LDA on rescaled PBEsol geometries gives a (20-23)-oriented hexagonal cobalt surface [No. 194] (vicinal, unreconstructed, terrace plane: (10-11), terrace termination: short d$_{12}$, edge termination: lowest PBEsol energy, min. CN: 7 (Co)) (remark: not checked against measurements) a workfunction of 5.0 eV. Experiment gives Co (phase not stated) a work function of 5 eV (clean surface in vacuum).
DFT-PBEsol gives a (855)-oriented cubic tungsten surface [No. 229] (unreconstructed (211) vicinal) (remark: not checked against measurements) a workfunction of 4.3 eV. In the lab, W (Im-3m) shows a work function of 4.6 eV (polycrystal, approximate value).